Computed values

* interstitial H near the interface of nitrided SiO2 on Si(110), depth of 0.5 Å in amorphous SiO2 from interface 1, 1 N neighbor(s) in charge state +1, 1 Si neighbor(s) in charge state -1: HSE06 (remark: one site in one model; one charge is only metastable; this method missed its lab check) transition level above valence band of Si (+1/-1) 1.31 eV, transition level below conduction band of Si (+1/-1) -0.18 eV, transition level above valence band of amorphous SiO2 (+1/-1) 4.79 eV, transition level below conduction band of amorphous SiO2 (+1/-1) 2.68 eV